DFT results

r2SCAN predicts that Zn3PtIr2Zr3 (No. 189) has a computed band gap of 0.00 eV.
r2SCAN gives Pt2Ni2Hf3As4 (No. 6) a computed band gap of 0.00 eV.
r2SCAN predicts that CoSmAsO (No. 129) (remark: 4f levels left out) has a computed band gap of 0.00 eV.
HSE06 predicts that MnZnKBr5 (No. 15) has a computed band gap of 4.32 eV.